DFT results

TaTlO₂I₂ (P4/mmm) was studied in r2SCAN+rVV10 (remark: without LO-TO splitting), where its maximum zone-center phonon frequency (no LO-TO splitting) equals 459 cm-1.
Within r2SCAN meta-GGA, LiGa3O2F6 (P-3m1) is found to have a formation enthalpy of -2.69 eV atom⁻¹.
ScBaKF₆ (P3) was studied in r2SCAN meta-GGA, where its atomic volume equals 15.0 A^3/atom.
Ga₂ZnZr (P4/mmm) was studied in DFT (PBEsol), where its ρ(300 K) equals 7.4 micro-ohm cm.